DFT-r2SCAN gives Ag2SeSnTe2 (space group Cm, #8) a calculated gap between filled and empty levels of 0.192 eV.

DSH predicts that a N atom occupying an O lattice site (4-fold site) in Hf2NbO8Sc (space group C2, #5) (1 out of 16) has a calculated gap between filled and empty levels of 2.873 eV, a net spin moment of the cell of 1 μB and a largest spin moment on one atom of 0.620 μB.

DFT-PBEsol predicts that CGe2Sn (space group P-6m2, #187) has a calculated gap between filled and empty levels of 0.000 eV.

DFT-HSE06 gives a Pt atom occupying a W lattice site in 2H-Te2W (space group P63/mmc, #194) (1 out of 8) a calculated gap between filled and empty levels of 0.000 eV.

DFT-PBEsol predicts that SnPb20S15Se6 (space group Cm) has a calculated gap between filled and empty levels of 0.112 eV.

WC gives a Te atom occupying an I lattice site (next to 1 Bi, 4 I, 4 O and 4 Y) in a sheet of BiI2O2Y (1 out of 8) a calculated gap between filled and empty levels of 0.000 eV.

DFT-r2SCAN predicts that neutral interstitial Sn in Pt2S8SnTi (space group P3m1, #156) (36-atom simulation cell) (remark: doubtful: the moment doesn't fit the electron count, so bands are partly filled on this k-mesh) has a calculated gap between filled and empty levels of 0.000 eV.

SOGGA predicts that B20 GeRu (space group P213, #198) has a calculated gap between filled and empty levels of 0.129 eV.

DFT-HSE06 gives Rh substituting for Al in chalcopyrite AgAlS2 (space group I-42d) (1 in 8) a calculated gap between filled and empty levels of 0.000 eV, a net spin moment of the cell of 2 μB and a largest spin moment on one atom of 1.300 μB.

DFT-r2SCAN predicts that Al substituting for Sn (next to 4 S and 2 Te) in Sn3PtS6Te2 (space group Cm) (1 in 12) has a calculated gap between filled and empty levels of 0.000 eV.

DFT (LDA) gives an In atom occupying a Hg lattice site (site 2 of 4) in Cd3Hg4STe6 (space group P1, #1) (1 out of 8) a calculated gap between filled and empty levels of 0.000 eV.

DFT-HSE06 predicts that S substituting for O (site 1 of 3) in Ba5Co5O14 (space group P-3m1) (1 in 14) has a calculated gap between filled and empty levels of 1.835 eV, a net spin moment of the cell of 11 μB and a largest spin moment on one atom of 3.092 μB.